Calculations on an isolated P solute atom in TiNb$_{3}$C$_{4}$ (titanium niobium carbide) (space group Cmmm) with r2SCAN meta-GGA yield a heat of solution of P on C's site of 1.20 eV, a heat of solution of P on C's site at saturation of 2.23 eV and a change of volume by one atom of P on C's site of 9.9 Å³. With r2SCAN meta-GGA, we obtain for a dilute P solute in Nb4AlC3 (space group P63/mmc) a heat of solution of P on C's site of 0.67 eV, a heat of solution of P on C's site at saturation of 2.57 eV and a change of volume by one atom of P on C's site of 10.5 Å³. Calculations on an isolated P solute atom in Ta$_{2}$V$_{3}$C$_{4}$ (tantalum vanadium carbide) (space group C2/m) with r2SCAN meta-GGA yield a heat of solution of P on C's site of 0.77 eV, a heat of solution of P on C's site at saturation of 2.37 eV and a change of volume by one atom of P on C's site of 9.5 Å³. With r2SCAN meta-GGA, we obtain for an isolated P solute atom in Nb$_{10}$C$_{7}$ (niobium carbide) (space group C2/m) a heat of solution of P on C's site of 0.03 eV, a heat of solution of P on C's site at saturation of 2.26 eV and a change of volume by one atom of P on C's site of 9.1 Å³.